Calculated properties

According to ωB97M-V//ωB97X-D3(BJ), gaseous RhCl(OH) (name: chloro(hydroxo)rhodium) has a Rh 4d AO contribution to the ionized MO (vertical ionization) of 100 % and an rms radius of the hole orbital for vertical ionization of 0.9 Å.